Computed values

## alpha-cristobalite SiO2 (101) surface carrying 4.9 × 10¹⁴ single silanols/cm², band of the antisymmetric Si-O stretch of O bonded to two Si (one mode per cell) at the reacting site before the step Si-O-H* + HfCl4 → Si-O-HfCl3* + HCl (earlier: SiCl4 binds at O-H and loses Cl as HCl, then H2O replaces the grafted group's Cl with OH, releasing HCl (three times)), A_cell = 1.6 nm²
PBEsol results
remark: not checked against measurements; rough, from few k-points
IIR per cell (in-plane, x + y): 160 km/mol